When V2CrH6 (Immm) is calculated with PBEsol, the bulk modulus K is 170 GPa. When MnRu intermetallic (#221) is calculated with r²SCAN, the bulk modulus K is 206 GPa.